First-principles data

At the optB88-vdW//r2SCAN+rVV10 level, the reaction Hf(NEtMe)4 → C12H31HfN4* + H* (by C-H scission; Hf(NEtMe)4 = tetrakis(ethylmethylamido)hafnium) at a full inhibitor layer of butanethiol (bound by BuSH → C4H9S* + ½ H2; 6.1 per nm²), less one molecule per cell, on bare W(110) slab (surface cell area 1.48 nm²) (remark: not checked against measurements; the reference layer relaxed to a lower form) shows an energy of the adsorbed products relative to the separated reactants of 1.12 eV.
At the rev-vdW-DF2//r2SCAN+rVV10 level, the reaction pyridine → C5H4N* + H* (by C-H scission, with the H going to the surface's N) on bare TaN(100), cubic phase, distorted (surface cell area 1.54 nm²) (remark: not checked against measurements; a structure isn't fully relaxed; its electronic state is in doubt; the ideal slab's distortion is peculiar to this cell) shows a reaction energy from the separated reactants to the adsorbed products, with the surface annealed of -1.19 eV.
At the rev-vdW-DF2//r2SCAN+rVV10 level, the reaction C5H13O3Si* + H2O → C5H14O3Si + OH* at a full inhibitor layer of trimethoxy(propyl)silane (bound by Si(nPr)(OMe)3 + H* → SiC5H13O2* + CH4O; 1.8 per nm²) on TiN(111) ending in a complete oxygen layer at the would-be nitrogen sites, with every third O atom bonded to H (surface cell area 1.62 nm²) (remark: r2SCAN+rVV10 missed its lab check on layers' densities and losses) shows an energy of the adsorbed products relative to the separated reactants of -0.44 eV, a ΔE_r for non-interacting reactants going to non-interacting products of 1.09 eV and a byproduct desorption energy, E_des of 1.52 eV.
At the rev-vdW-DF2//r2SCAN+rVV10 level, the reaction Cl* + MoO2Cl2 → MoO2Cl3* (bound by one of its O in the place of that Cl) on chlorinated (-111) surface of monoclinic HfO2 with terminal and bridging Cl coverages of 2.3 and 6.9 nm⁻², respectively (surface cell area 1.31 nm²) (remark: not checked against measurements; includes the strain of a crowded layer) shows an energy of the adsorbed products relative to the separated reactants of -0.34 eV.